Simulation summary

Lu3Tl(0001) slab [#194]; r²SCAN; r2SCAN E_ads(H2, molecular): -0.16 eV
triclinic cupric tungstate(001) slab; r²SCAN; r2SCAN E_ads(H2, molecular): -0.06 eV
Nb11Al4(10-1) slab [#10]; r²SCAN; r2SCAN E_ads(H2, molecular): -0.50 eV
LaGeBi(111) slab [#63]; r²SCAN; r2SCAN E_ads(H2, molecular): -0.11 eV
MnCr2O4 [Fd-3m], (100) surface; r²SCAN; r2SCAN E_ads(H2, molecular): -0.17 eV
CaPtIn5(112) slab [#123]; r²SCAN; r2SCAN E_ads(H2, molecular): -0.11 eV
Li2CdSnSe4(100) slab [#33]; r²SCAN; r2SCAN E_ads(H2, molecular): -0.10 eV
Ba6Ru3O14(01-11) slab [#143]; r²SCAN; r2SCAN E_ads(H2, molecular): -0.11 eV
SrZn2As2(10-11) slab [#164]; r²SCAN; r2SCAN E_ads(H2, molecular): -0.08 eV
Th2Si3(001) slab [#44]; r²SCAN; r2SCAN E_ads(H2, molecular): -0.13 eV
LuFeO3 orthoferrite(121) slab; r²SCAN; r2SCAN E_ads(H2, molecular): -0.22 eV
Ca2AuGa5 [Amm2], (113) surface; r²SCAN; r2SCAN E_ads(H2, molecular): -0.11 eV